Pd14NbSc (P4/mmm), palladium-site platinum (site 2 of 5), sublattice concentration 1/28 | DFT (PBEsol) | substitution energy: 0.02 eV